DFT results

1. Mn₂Ag₂AlS₆, (010) surface slab, roughly 10 angstroms thick, using the ordered phase's crystallographic axes: DFT (r2SCAN) net magnetic moment 0.64 μB per atom
2. iron (P6/mmm): DFT (LDA) net magnetic moment 0.35 μB per atom [measured: Fe (cubic): saturation moment per atom 2.22 μB (low temperature)]
3. ordered Mn₂Ga₀.₅Al₂.₅ (C2/m), (1 0 0) surface, thickness t = 5.9 Å: DFT (PBEsol) net magnetic moment 0.92 μB per atom
4. FeCo₄Al₃ (P4/mmm), (1 1 0) surface, thickness t = 10.0 Å: DFT (PBEsol) net magnetic moment 0.59 μB per atom
5. MgCoAs (Pnma), (1 1 0) surface, thickness t = 8.4 Å: DFT (r2SCAN) (remark: doubtful) net magnetic moment 0.27 μB per atom
6. La₆GaSn₂, (101̄0) surface slab, film thickness ~7 Å, plane indexed on the ordered lattice, Ce replacing the outermost La atoms: DFT (LDA) net magnetic moment 0.28 μB per atom
7. CsRbPuO₂Br₄ (Cm): DFT (PBEsol) net magnetic moment 0.22 μB per atom
8. CrSeI (Pmmn): DFT (LDA) net magnetic moment 1.00 μB per atom
9. Ti₃Co₂Al (P4/mmm), (1 1 0) surface, thickness t = 6.0 Å: DFT (PBEsol) net magnetic moment 0.00 μB per atom
10. CoNi₂ (P3̄m1), (0001) surface, thickness t = 18.0 Å: DFT (r2SCAN) net magnetic moment 1.08 μB per atom
11. HfVSe₃Te (Cm): HSE06+D3(BJ) net magnetic moment 0.25 μB per atom
12. TiCrN (P4/nmm), (1 0 0) surface, thickness t = 4.4 Å: DFT (PBEsol) (remark: doubtful) net magnetic moment 0.29 μB per atom